Calculated properties

Within DFT-LDA, TaNbN2 in Amm2 (remark: doubtful: it includes the strain energy of another functional's geometry) is found to have an excess enthalpy over a mechanical mixture of P63/mmc NbN and P63/mmc TaN of -5.333 meV/atom.